Calculated properties

HISS gives the (100) face of WCrB [#71] (6.1-Å-thick slab) (remark: doubtful: it includes the strain energy of another functional's geometry) a surface energy of 4.52 J/m2.